Sc4P3S (Cmmm), -0.8% biaxial strain in the (100) plane; SevenNet-0 (machine-learned potential); energy relative to the unstrained cell: 1.159 meV/atom; mean in-plane stress, positive in tension: -1.256 GPa
AgSn2Se3 (Immm), +2% biaxial strain in the (001) plane, other dimensions held; SevenNet-0 (machine-learned potential); energy relative to the unstrained cell: 7.141 meV/atom; mean in-plane stress, positive in tension: 2.176 GPa
orthorhombic Ti2N2S (Cmc2_1), uniaxial strain ε = +1% along [001]; r2SCAN; energy relative to the unstrained cell: 0.482 meV/atom; uniaxial stress, positive in tension: 0.872 GPa
tetragonal TiMoCo3Pt3 (P-4m2), biaxially strained by -1.5% in the (001) plane; PET-OMat-S (machine-learned potential); energy relative to the unstrained cell: 5.880 meV/atom; mean in-plane stress, positive in tension: -4.661 GPa
monoclinic TaNb2Ru8Co (Cm), -1.5% equibiaxial strain in (001), other strain components zero; MACE-MPA-0 (machine-learned potential); energy relative to the unstrained cell: 13.08 meV/atom; mean in-plane stress, positive in tension: -9.947 GPa
rhombohedral AuRhO2 (R-3m), [1-100], [0001] shear strain component = +1.8%; BLYP; energy relative to the unstrained cell: 0.393 meV/atom; shear stress: 0.496 GPa
SnCdSSe (P2/m), -1.6% biaxial strain in the (001) plane; PBEsol; energy relative to the unstrained cell: 3.134 meV/atom; mean in-plane stress, positive in tension: -1.357 GPa
cubic NaBa4Ta3O12 (Im-3m), [110], [001] shear strain component = +1.5%; PBEsol; energy relative to the unstrained cell: 0.764 meV/atom; shear stress: 1.167 GPa
tetragonal V2PdSi2 (P4/mbm), biaxially strained by -2.25% in the (001) plane; PET-OMat-S (machine-learned potential); energy relative to the unstrained cell: 9.937 meV/atom; mean in-plane stress, positive in tension: -5.314 GPa
Cs4K2SbP (P-6m2), +1% uniaxial strain along [0001]; PBEsol; energy relative to the unstrained cell: 0.254 meV/atom; uniaxial stress, positive in tension: 0.193 GPa
tetragonal Li2BaSiO4 (I-42m), +2% equibiaxial strain in (100), other strain components zero; rigid-ion Morse (force field); energy relative to the unstrained cell: 4.982 meV/atom; mean in-plane stress, positive in tension: 3.012 GPa
monoclinic Pb2ZrSnO6 (Pm), +1.5% equibiaxial strain in (001), other strain components zero; PBEsol; energy relative to the unstrained cell: 5.364 meV/atom; mean in-plane stress, positive in tension: 4.315 GPa